First-principles data

At the r2SCAN with HSE06 band edges level, CdGaPS (space group R3m) shows a p-type pinning level above the valence band edge of 0.44 eV and an n-type pinning energy below the conduction band minimum of -0.13 eV. At the r2SCAN with HSE06 band edges level, LaCuOSe (space group P4/nmm) (remark: only lower bounds) shows a p-type pinning level above the valence band edge of -0.90 eV and an n-type pinning energy below the conduction band minimum of 1.99 eV. At the r2SCAN with HSE06 band edges level, CaPt3O6 (space group Cmmm) shows a p-type pinning level above the valence band edge of -1.14 eV and an n-type pinning energy below the conduction band minimum of -0.05 eV. According to r2SCAN with HSE06 band edges, CuNbS3 (space group Pnma) has a p-type pinning level above the valence band edge of -0.02 eV and an n-type pinning energy below the conduction band minimum of -0.62 eV. At the r2SCAN with HSE06 band edges level, MnP4 (space group Cc) shows a p-type pinning level above the valence band edge of -0.47 eV and an n-type pinning energy below the conduction band minimum of -0.32 eV. At the r2SCAN+rVV10 with HSE06 band edges level, ordered Mg0.5Hg0.5Se (space group P3m1) shows a p-type pinning level above the valence band edge of -0.10 eV and an n-type pinning energy below the conduction band minimum of -0.50 eV. According to r2SCAN+rVV10 with HSE06 band edges, ordered MoSe1.5S0.5 (space group P3m1) has a p-type pinning level above the valence band edge of -1.36 eV and an n-type pinning energy below the conduction band minimum of -1.08 eV. According to r2SCAN with HSE06 band edges, Li3AlN2 (space group Ia-3) has a p-type pinning level above the valence band edge of 0.74 eV and an n-type pinning energy below the conduction band minimum of 0.64 eV. At the r2SCAN+rVV10 with HSE06 band edges level, La3ZnGaSe7 (space group P63) shows a p-type pinning level above the valence band edge of 0.31 eV and an n-type pinning energy below the conduction band minimum of 1.06 eV. According to r2SCAN with HSE06 band edges, Mg2GaPN4 (space group Pmn21) has a p-type pinning level above the valence band edge of 1.30 eV and an n-type pinning energy below the conduction band minimum of 1.42 eV. At the r2SCAN+rVV10 with HSE06 band edges level, AgMg2GaTe4 (space group I-42m) shows a p-type pinning level above the valence band edge of 0.53 eV and an n-type pinning energy below the conduction band minimum of 0.75 eV. At the r2SCAN with HSE06 band edges level, Zn4V2O9 (space group P21) shows a p-type pinning level above the valence band edge of 1.49 eV. At the r2SCAN+rVV10 with HSE06 band edges level, Ag2InAlSe4 (space group I-4) shows a p-type pinning level above the valence band edge of 0.10 eV and an n-type pinning energy below the conduction band minimum of 0.35 eV. According to r2SCAN+rVV10 with HSE06 band edges, Te2SeO7 (space group Pmn21) has a p-type pinning level above the valence band edge of 0.91 eV. At the r2SCAN with HSE06 band edges level, Ag2AlBSe4 (space group I-4) shows a p-type pinning level above the valence band edge of -0.28 eV and an n-type pinning energy below the conduction band minimum of 1.37 eV. At the r2SCAN with HSE06 band edges level, SrCu2GeS4 (space group P3221) shows a p-type pinning level above the valence band edge of -0.22 eV and an n-type pinning energy below the conduction band minimum of 1.13 eV. According to r2SCAN with HSE06 band edges, Ba4Hf3O10 (space group I4/mmm) has a p-type pinning level above the valence band edge of 0.81 eV and an n-type pinning energy below the conduction band minimum of 0.06 eV. At the r2SCAN with HSE06 band edges level, Ag2MgSnS4 (space group P-42m) shows a p-type pinning level above the valence band edge of 0.32 eV and an n-type pinning energy below the conduction band minimum of 0.35 eV. At the r2SCAN with HSE06 band edges level, Hg2Ge2AsP3 (space group C2) shows a p-type pinning level above the valence band edge of -0.04 eV and an n-type pinning energy below the conduction band minimum of -0.48 eV. At the r2SCAN+rVV10 with HSE06 band edges level, Ag2Al2TeSe3 (space group C2) shows a p-type pinning level above the valence band edge of 0.08 eV and an n-type pinning energy below the conduction band minimum of 0.90 eV. At the r2SCAN+rVV10 with HSE06 band edges level, In2Se3 (space group Imm2) shows a p-type pinning level above the valence band edge of -0.05 eV and an n-type pinning energy below the conduction band minimum of -0.60 eV. According to r2SCAN+rVV10 with HSE06 band edges, Sn3O4 (space group P21/c) has a p-type pinning level above the valence band edge of 0.10 eV and an n-type pinning energy below the conduction band minimum of -0.30 eV. At the r2SCAN with HSE06 band edges level, LaZn3As3 (space group Pnma) shows a p-type pinning level above the valence band edge of -0.60 eV and an n-type pinning energy below the conduction band minimum of -0.28 eV. At the r2SCAN with HSE06 band edges level, alpha-Bi2O3 (space group P21/c) shows a p-type pinning level above the valence band edge of 0.86 eV and an n-type pinning energy below the conduction band minimum of 0.77 eV.